DFT results

* cubic La3Ag3Bi4 (space group I-43d, No. 220): MACE-MPA-0 (machine-learned potential) E_f -0.66 eV/atom
* cubic MgTiIrGa (space group F-43m, No. 216): r²SCAN E_f -0.64 eV/atom
* cubic Laves phase Mg2Gd: PBEsol E_f -0.08 eV/atom
* rhombohedral Ti2V2C3 (space group R3m, No. 160): SCAN+rVV10 (remark: doubtful: it includes the strain energy of another functional's geometry) E_f -0.72 eV/atom
* Sn5S6Te4 (space group P3m1): r2SCAN+D3(BJ) E_f -0.32 eV/atom
* orthorhombic CsErCdSe3 (space group Cmcm, No. 63): PBEsol E_f -1.32 eV/atom
* CrV2MoN4 (space group P3m1), P3m1 order with 4% unlike pairs: r²SCAN E_f -0.92 eV/atom
* tetragonal Sr2Pd3CuBi4 (space group P-4m2, No. 115): mBEEF E_f -0.64 eV/atom
* orthorhombic Pb2SnHf3O9 (space group Cmmm, No. 65): PBEsol E_f -2.60 eV/atom
* rhombohedral Cd2Zn3STe4 (space group R3m, No. 160): PET-MAD-S 1.6 (machine-learned potential) E_f -0.59 eV/atom
* cubic Mg6TiO8 (space group Fm-3m, No. 225): PBEsol E_f -2.88 eV/atom
* tetragonal Hf4ZrRh (space group P4/mmm, No. 123): LDA (remark: doubtful: it includes the strain energy of another functional's geometry) E_f -0.27 eV/atom
* orthorhombic Mg2AgAlS4 (space group Ama2, No. 40): r²SCAN E_f -1.26 eV/atom
* orthorhombic C4H6N2S2Si (space group Pmmn, No. 59): rVV10 E_f -0.20 eV/atom
* NiAs-type CrTe (space group P63/mmc): r²SCAN E_f -0.39 eV/atom
* orthorhombic AgCu3 (space group Pmmn, No. 59): LDA (remark: doubtful: it includes the strain energy of another functional's geometry) E_f 0.07 eV/atom